At the LAK on r2SCAN geometries level, an O atom (bonded to 1 In and 2 Zn; 2.53 Å from the defect) at interstitial H (charge -1; as a hydroxyl; nearest metals Zn at 2.4 Å, Ga at 2.6 Å, In at 2.6 Å, In at 2.9 Å and Zn at 3.2 Å) in glassy InGaZnO<sub>4</sub> (remark: such values missed their lab check; a learned potential made the glass; it may ionize in a larger cell; metals trap two of the electrons, and in HSE06 such forms are almost never as stable as charge +1; includes a lasting rearrangement of the glass) shows a C_Q (e²qQ/h) of ¹⁷O of 5.16 MHz.